Simulation summary

formula, space group, method, theoretical minimum direct band gap [eV], theoretical band gap including spin-orbit coupling [eV]
ZnNiSnF6, P312, HSE, 4.83, 4.74